Calculated properties

oxide argyrodite Li6PO5Br, lattice parameters set to Li6PO5Cl values
functional: HSE06+BSE
binding energy of the lowest direct exciton: 0.838 eV
energy of the lowest bright exciton: 6.282 eV
refractive index at 589 nm with excitons: 1.788

Ca3N2 [P-3m1]
functional: HSE06+BSE
binding energy of the lowest direct exciton: 0.482 eV
refractive index at 589 nm with excitons: 2.857

MgO2 [Pa-3], -1% biaxial strain in the (001) plane
functional: G0W0+BSE
binding energy of the lowest direct exciton: 3.352 eV
energy of the lowest bright exciton: 7.741 eV
refractive index at 589 nm with excitons: 1.637

CdI2-type SiS2
functional: HSE06+BSE
binding energy of the lowest direct exciton: 0.341 eV